First-principles data

Within PBEsol on rescaled r²SCAN geometries, a F(i) center in N1 W1 (Pm-3m) (F pushes one N aside and takes its lattice position, HF/H2 atmosphere at 1 bar of each gas, barring compound formation) (remark: not checked against measurements; the lowest interstitial has a host atom off its site, which may take a high barrier to reach; in the undisturbed crystal it would dissolve less, bind to vacancies much more strongly and perhaps move faster) is found to have a log10 of the fluorine solubility (atoms per host atom) at 100 °C of -31.8, a log10 of the fluorine solubility (atoms per host atom) at 400 °C of -19.5 and a log10 of the fluorine solubility (atoms per host atom) at 800 °C of -13.8. Within PBEsol on rescaled r²SCAN geometries, F at a vacancy trap site in Cu (Fm-3m) (vacancies in thermal equilibrium, F2 partial pressure of 1 bar, neglecting compound formation) (remark: not checked against measurements; it has a very soft mode at the vacancy, so its vibrations are rough; beyond the dilute limit, so only a formal value) is found to have a log10 of the fluorine solubility (atoms per host atom) at 100 °C of 2.8, a log10 of the fluorine solubility (atoms per host atom) at 400 °C of 0.7 and a log10 of the fluorine solubility (atoms per host atom) at 800 °C of -0.1. Within r²SCAN+rVV10 on rescaled r²SCAN geometries, a F(i) center in Al1 Rh1 (Pm-3m) (in 1 bar HF + 1 bar H2, provided no compound precipitates) (remark: not checked against measurements) is found to have a log10 of the fluorine solubility (atoms per host atom) at 100 °C of -53.2, a log10 of the fluorine solubility (atoms per host atom) at 400 °C of -31.5 and a log10 of the fluorine solubility (atoms per host atom) at 800 °C of -21.3. Within PBEsol on rescaled r²SCAN geometries, interstitial F in Ta2N (P-31m) (under 1 bar each of HF and H2, if no compound forms) (remark: not checked against measurements) is found to have a log10 of the fluorine solubility (atoms per host atom) at 100 °C of -41.6, a log10 of the fluorine solubility (atoms per host atom) at 400 °C of -25.4 and a log10 of the fluorine solubility (atoms per host atom) at 800 °C of -17.8.